Calculations on an adlayer of atomic Cl on Mo(321) (1.11 nm² cell) with rev-vdW-DF2 (remark: a forced packing, past saturation) yield a work function at an adsorbate density of 16.2 nm⁻² of 4.86 eV and a Bader net charge per adsorbed species (mean) at 16.2/nm² of -0.50 e.